DFT results

FeNpTiO₆ [#102] was studied in r2SCAN+U, where its nearest-neighbour bond length d(Ti–O) equals 1.95 Å, its nearest-neighbour bond length d(Np–O) equals 2.05 Å and its nearest-neighbour bond length d(Fe–O) equals 2.08 Å.

Ir2GaB2 [I4/mmm] was studied in DFT (r2SCAN), where its nearest-neighbour bond length d(Ir–B) equals 2.16 Å and its nearest-neighbour bond length d(Ir–Ga) equals 2.64 Å.

BaCu₂ [#191] was studied in DFT (r2SCAN), where its nearest-neighbour spacing d(Cu–Cu) equals 2.52 Å and its nearest-neighbour bond length d(Ba–Cu) equals 3.37 Å.

Within DFT (r2SCAN), MnFeRuSi [#216] is found to have a nearest-neighbour bond length d(Fe–Si) of 2.50 Å, a nearest-neighbour bond length d(Mn–Fe) of 2.50 Å and a nearest-neighbour bond length d(Mn–Ru) of 2.50 Å.